{"compound": "monoclinic HfO2", "system": "missing Hf atom next to H at an interstitial site, spin magnetic moments of 0 and 1 μB in charge states -1 and -2, respectively, metastable in charge state -2", "method": "HSE06", "remark": "one charge is never the lowest (negative U); the carrier changes its orbital on the way; one vibration describes it poorly; the host also self-traps holes; from an extrapolated curve; such barriers missed their lab check, and real ones can be far lower", "hole capture barrier from Marcus theory (initial charge state -2) [eV]": 0.15}
{"compound": "Si", "system": "Ge on a lattice site next to Te on a lattice site, μ_tot(q = +2) = 0 μB, μ_tot(q = +1) = 1 μB", "method": "HSE06", "remark": "such barriers missed their lab check, and real ones can be far lower", "electron capture barrier from Marcus theory (initial charge state +2) [eV]": 1.25}
{"compound": "beta-N4Si3", "system": "substitutional Mg impurity at the Si site next to a Si-on-N antisite, N site with Si coordination number 3 and average bond distance 1.74 Å, supercell moment 1 μB for charge +2, 0 μB for charge +1, metastable atomic arrangement for charge +1", "method": "DD-r2SCAN", "remark": "it has rearranged away from the named sites; a lower electronic state was found; such barriers missed their lab check, and real ones can be far lower", "hole capture barrier from Marcus theory (initial charge state +1) [eV]": 2.13}
{"compound": "monoclinic Ga2O3", "system": "substitutional C impurity at the O site next to a missing O atom, 3-fold Ga-coordinated O site (mean distance 1.91 Å) and 4-fold Ga-coordinated O site (mean distance 2.01 Å), total magnetic moment 0 μB for q = 0 and 1 μB for q = -1", "method": "DD-r2SCAN", "remark": "one charge is never the lowest (negative U); one vibration describes it poorly; the host also self-traps holes; from an extrapolated curve; such barriers missed their lab check, and real ones can be far lower", "hole capture barrier from Marcus theory (initial charge state -1) [eV]": 0.46}
{"compound": "monoclinic O2Zr", "space_group": "P21/c", "system": "substitutional Ga impurity at the Zr site, μ_tot(q = +2) = 3 μB, μ_tot(q = +1) = 2 μB", "method": "HSE06", "remark": "the same atoms are lower as another defect; the host also self-traps holes; from an extrapolated curve; such barriers missed their lab check, and real ones can be far lower", "hole capture barrier from Marcus theory (initial charge state +1) [eV]": 0.14}
{"compound": "GaN", "system": "substitutional Be impurity at the Ga site next to a missing Ga atom, spin magnetic moments of 3 and 2 μB in charge states -1 and -2, respectively, metastable in charge state -2", "method": "HSE06", "remark": "the spin is unsure; such barriers missed their lab check, and real ones can be far lower", "hole capture barrier from Marcus theory (initial charge state -2) [eV]": 0.76}
{"compound": "low quartz (O2Si)", "system": "substitutional F impurity at the O site next to H at an interstitial site, μ_tot(q = +1) = 1 μB, μ_tot(q = 0) = 0 μB", "method": "HISS", "remark": "one charge is never the lowest (negative U); one vibration describes it poorly; from an extrapolated curve; such barriers missed their lab check, and real ones can be far lower", "electron capture barrier from Marcus theory (initial charge state +1) [eV]": 0.96, "classical hole trapping barrier from configuration-coordinate potential energy curves, defect charge 0 before capture [eV]": 0.06, "hole capture barrier from Marcus theory (initial charge state 0) [eV]": 0.18}
{"compound": "4H-SiC", "space_group": "P63mc", "system": "interstitial C next to interstitial H, net spin 0 μB at charge +1 and 1 μB at charge 0", "method": "r2SCAN", "remark": "such barriers missed their lab check, and real ones can be far lower", "electron capture barrier from Marcus theory (initial charge state +1) [eV]": 0.88, "classical hole trapping barrier from configuration-coordinate potential energy curves, defect charge 0 before capture [eV]": 0.20, "hole capture barrier from Marcus theory (initial charge state 0) [eV]": 0.17}
{"compound": "cubic diamond (C)", "system": "O on a lattice site, μ_tot(q = 0) = 0 μB, μ_tot(q = -1) = 1 μB", "method": "HSE06", "remark": "the spin is unsure; may be a broken-symmetry spin state; other motions may carry the capture; such barriers missed their lab check, and real ones can be far lower", "electron capture barrier from Marcus theory (initial charge state 0) [eV]": 1.87}
{"compound": "InP", "system": "substitutional Ta impurity at the In site, μ_tot(q = +2) = 0 μB, μ_tot(q = +1) = 1 μB", "method": "HSE06", "remark": "such barriers missed their lab check, and real ones can be far lower", "electron capture barrier from Marcus theory (initial charge state +2) [eV]": 0.71, "classical hole trapping barrier from configuration-coordinate potential energy curves, defect charge +1 before capture [eV]": 0.27, "hole capture barrier from Marcus theory (initial charge state +1) [eV]": 0.26}
{"compound": "2H-Se2W", "system": "missing W atom, spin magnetic moments of 2 and 3 μB in charge states 0 and -1, respectively, metastable in charge state 0", "method": "r2SCAN", "remark": "the spin is unsure; the carrier changes its orbital on the way; such barriers missed their lab check, and real ones can be far lower", "electron capture barrier from Marcus theory (initial charge state 0) [eV]": 1.91, "hole capture barrier from Marcus theory (initial charge state -1) [eV]": 0.19}
{"compound": "GaInO4Zn", "space_group": "P2/m", "system": "Ga-on-Zn antisite next to a Zn-on-Ga antisite, ordered cations, spin moment of 1 μB in the +1 charge state and 0 μB in the 0 charge state, with the +1 state in a metastable geometry", "method": "HSE06", "remark": "from an extrapolated curve; such barriers missed their lab check, and real ones can be far lower", "electron capture barrier from Marcus theory (initial charge state +1) [eV]": 1.10, "classical hole trapping barrier from configuration-coordinate potential energy curves, defect charge 0 before capture [eV]": 0.12, "hole capture barrier from Marcus theory (initial charge state 0) [eV]": 0.15}